orthorhombic CrAs₂ (chromium diarsenide) (space group Pnn2), neutral H interstitial defect, 36-atom host supercell by SCAN+rVV10 (remark: doubtful: the moment doesn't fit the electron count, so bands are partly filled on this k-mesh) -> net magnetic moment of the simulation cell (spin only) 0.554 Bohr magnetons, maximum site-projected spin moment 2.636 Bohr magnetons